DFT results

SrTcO3 in Imma, neutral H interstitial, 30-atom cell, from the pure elements by GGA-PBEsol => E_f 1.11 eV
CsBC4N4 in I41/a, neutral Cs vacancy (VCs), 40-atom cell, chemical potentials of the pure elements by PET-OMat-S+D3(BJ) (machine-learned potential) => E_f 4.27 eV
YCuAl2 in C2/m, neutral Y vacancy (20-fold site), 36-atom cell, from the pure elements by GGA-PBEsol => E_f 3.86 eV
BaNiSe2O8 in R-3, neutral O vacancy (VO) (3-fold site), 36-atom cell, chemical potentials of the pure elements by r²SCAN => E_f 1.10 eV
ZrNb2C3 in Immm, neutral N interstitial, 30-atom cell, from the pure elements by r2SCAN+SOC (remark: doubtful: it includes the strain energy of another functional's geometry) => E_f 3.05 eV
Ni2Se3 in R-3c, neutral Se interstitial (Se_i), supercell of 30 atoms, under nickel-rich conditions by HSE (remark: doubtful: it includes the strain energy of another functional's geometry) => E_f 3.08 eV
BaTlO6I in P312, neutral Tl interstitial, 27-atom cell, from the pure elements by r2SCAN+D3(BJ)-ATM => E_f 1.26 eV
CaAuCu4 in F-43m, neutral N interstitial (N_i), 24-atom cell, chemical potentials of the pure elements by GGA-PBEsol => E_f 1.22 eV
Sr2Ir2GaSi in P4mm, neutral Ir vacancy (VIr), 24-atom cell, chemical potentials of the pure elements by HSE (remark: doubtful: it includes the strain energy of another functional's geometry) => E_f 2.09 eV
La2NiAg in P21/m, neutral La interstitial (La_i), 32-atom cell, chemical potentials of the pure elements by HSE (remark: doubtful: it includes the strain energy of another functional's geometry) => E_f 1.69 eV
La2Pd4Ga3Si in C222, neutral Ga vacancy (VGa) (5-fold site), 30-atom cell, chemical potentials of the pure elements by BEEF-vdW (remark: doubtful: it includes the strain energy of another functional's geometry) => E_f 1.38 eV
Rb2AgCl7 in C2/m, neutral Ag vacancy (VAg), 40-atom cell, chemical potentials of the pure elements by r²SCAN => E_f 2.54 eV
SrMg8Zn4 in I4/mmm, neutral N interstitial (N_i), 52-atom cell, chemical potentials of the pure elements by LAK (remark: doubtful: it includes the strain energy of another functional's geometry) => E_f -1.42 eV
ordered Ga0.25Al0.75As0.5Sb0.5 in P-4m2, neutral Ga interstitial (Ga_i), 32-atom cell, chemical potentials of the pure elements by vdW-DF-cx (remark: doubtful: it includes the strain energy of another functional's geometry) => E_f 1.86 eV
InAl5N6 in P3m1, neutral N vacancy (VN) (site 6 of 6), 48-atom cell, chemical potentials of the pure elements by GGA-PBEsol => E_f 1.31 eV
BaPt4In6 in P-6m2, neutral In vacancy (VIn) (12-fold site), 33-atom cell, chemical potentials of the pure elements by r²SCAN => E_f 1.63 eV
α-BaZrP2O8 in C2/m, neutral O interstitial (O_i), 36-atom cell, chemical potentials of the pure elements by AM05 => E_f 1.51 eV
Cd3ZnSe2Te2 in Pmm2, neutral Cd-on-Te antisite (next to 4 Cd), 32-atom cell, from the pure elements by r2SCAN+SOC (remark: doubtful: it includes the strain energy of another functional's geometry) => E_f 2.69 eV
Sr2SnS3Se in Ama2, neutral Sn-on-Sr antisite (7-fold site), 28-atom cell, from the pure elements by HSE => E_f 4.06 eV
HfZr4NbN6 in P3m1, neutral Zr vacancy (VZr) (site 3 of 4), 36-atom cell, chemical potentials of the pure elements by GGA-PBEsol => E_f 2.87 eV
ordered SnS1.5Se0.25Te0.25 in Cm, neutral S vacancy (VS) (site 4 of 4), 24-atom cell, chemical potentials of the pure elements by HSE => E_f 1.40 eV
Ba3Cu3Si2 in R-3m, neutral Ba vacancy (14-fold site), 32-atom cell, from the pure elements by r2SCAN+SOC (remark: doubtful: it includes the strain energy of another functional's geometry) => E_f 0.33 eV
CsZnAs in P-6m2, neutral Cs vacancy (VCs), 36-atom cell, chemical potentials of the pure elements by r²SCAN (remark: doubtful) => E_f 1.73 eV
LaRhSi2 in P21/m, neutral Si vacancy (6-fold site), 32-atom cell, from the pure elements by r2SCAN+rVV10 (remark: doubtful: it includes the strain energy of another functional's geometry) => E_f 1.50 eV